an extra Na atom in densified amorphous SiO2, charge +1, mean over cells; r2SCAN (remark: the glass is a bond-switching model); Bader charge of Na at the start of migration: 0.91 e; total magnetic moment in the initial state of migration: 0 Bohr magnetons; d_min(Na–X), X = any atom, migration initial state: 2.40 angstrom; network deformation energy of the glass in the initial configuration of the diffusion hop: 0.39 eV
ZnTe (zinc telluride) in F-43m, Na substituting for Zn at the (111) coherent twin boundary, rotation-type twin, total supercell charge -1; r2SCAN; Bader charge on Na at the site closest to the fault plane: 0.80 e; nearest-neighbor distance of Na on the site nearest the fault plane: 2.868 angstrom; QTAIM charge of Na at a site remote from the fault: 0.80 e; Na nearest-neighbour distance far from the fault plane: 2.864 angstrom
TiN in Fm-3m, Na on Ti's site; r2SCAN; QTAIM atomic charge q(Na): 0.81 e; local magnetic moment on Na: 0.0 Bohr magnetons; defect relaxation volume: 1.9 Å3; nearest Na–N separation: 2.21 angstrom
one Na atom on free-standing monolayer 1H-MoS2 with one S vacancy in the top face, under 4% biaxial tensile strain, landing site for approach from below; r2SCAN+rVV10; electrons lost by Na according to Bader charge analysis: 0.91 e; local magnetic moment on the Na atom from Hirshfeld partitioning: 0.00 Bohr magnetons; net spin magnetization: 1 Bohr magnetons; closest Na–S distance: 2.75 angstrom; closest Na–Mo distance: 3.43 angstrom
an extra Na atom in porous organosilicate glass (SiCOH) with two methyl groups to three Si, charge 0, mean over cells; r2SCAN (remark: the glass is a bond-switching model); Bader charge of Na at the start of migration: 0.25 e; total magnetic moment in the initial state of migration: 1 Bohr magnetons; d_min(Na–X), X = any atom, migration initial state: 2.51 angstrom; network deformation energy of the glass in the initial configuration of the diffusion hop: 0.08 eV
added Na atom in a-Ta2N, starting positions at the largest voids, after relaxation, mean over sites; r2SCAN (remark: a learned potential made the glass); net Bader charge on Na in the relaxed resting position: 0.78 e; atoms-in-molecules (AIM) volume of Na at its stable site: 6.7 Å3; magnetic moment of Na at rest: 0.0 Bohr magnetons; equilibrium distance between Na and the closest atom: 2.17 angstrom
one Na atom on free-standing monolayer 1T-HfS2 with one S vacancy in the upper face, where it lands from below; r2SCAN+rVV10; electrons lost by Na according to Bader charge analysis: 0.90 e; local magnetic moment on the Na atom from Hirshfeld partitioning: 0.00 Bohr magnetons; net spin magnetization: 1 Bohr magnetons; closest Na–S distance: 2.74 angstrom
CuAl2 in I4/mcm, Na on Al's site; r2SCAN; QTAIM atomic charge q(Na): 0.76 e; local magnetic moment on Na: 0.0 Bohr magnetons; defect relaxation volume: 8.4 Å3; nearest Na–Cu separation: 2.72 angstrom; nearest Na–Al separation: 2.92 angstrom
added Na atom in a-Al2SiO5, q = +1, mean over supercells; r2SCAN (remark: a learned potential made the glass); atoms-in-molecules charge of Na at the migration TS: 0.88 e; net spin moment at the transition state of migration: 0 Bohr magnetons; closest-atom distance from Na in the transition-state configuration for migration: 2.12 angstrom; deformation energy of the glass at the diffusion transition state: 0.79 eV
zincite (zinc oxide), defect pair of a S substitutional on O and a Na substitutional on Zn, charge +3, atom: Na with 6 O at 2.17 to 2.51 Å, 4 Zn at 2.64 to 2.77 Å and 1 S at 2.65 Å, part of the defect; r2SCAN; QTAIM atomic charge of Na in the ground state: 0.84 e
CoSi2 in Fm-3m, interstitial Na; r2SCAN; QTAIM atomic charge q(Na): 0.73 e; local magnetic moment on Na: 0.0 Bohr magnetons; defect relaxation volume: 12.8 Å3; nearest Na–Si separation: 2.47 angstrom; nearest Na–Co separation: 2.65 angstrom
Al3Sc (scandium trialuminide) in Pm-3m, vacancy-mediated migration of Na, substitutional on the Al site, paired with V_Al; r2SCAN; Bader charge of Na in the lowest-energy configuration: 0.70 e; m_Na, lowest-energy state: 0.0 Bohr magnetons; defect relaxation volume in the ground state: 9.1 Å3; shortest Na-Al distance in the lowest-energy state: 2.84 angstrom; shortest Na-Sc distance in the lowest-energy state: 2.90 angstrom
Na single atom on defective free-standing 1H-WSe2 monolayer with one missing W atom, landing site for approach from below; r2SCAN+rVV10; electrons lost by Na according to Bader charge analysis: 0.89 e; local magnetic moment on the Na atom from Hirshfeld partitioning: 0.00 Bohr magnetons; net spin magnetization: 1 Bohr magnetons; closest Na–Se distance: 2.80 angstrom
added Na atom in a-ZrSiO4, net charge +1, mean of per-cell minimum-energy sites; r2SCAN (remark: a learned potential made the glass); electrons lost by Na according to Bader charge analysis: 0.91 e; net spin magnetization: 0 Bohr magnetons
extra Na atom in amorphous phosphosilicate with eight Si per P, q = +1, mean over supercells; r2SCAN (remark: the glass is a bond-switching model); atoms-in-molecules charge of Na at the migration TS: 0.93 e; net spin moment at the transition state of migration: 0 Bohr magnetons; closest-atom distance from Na in the transition-state configuration for migration: 2.35 angstrom; deformation energy of the glass at the diffusion transition state: 0.37 eV
added Na atom in a-Na2Si2O5, net charge +1, mean of per-cell minimum-energy sites; r2SCAN (remark: a learned potential made the glass); electrons lost by Na according to Bader charge analysis: 0.91 e; net spin magnetization: 0 Bohr magnetons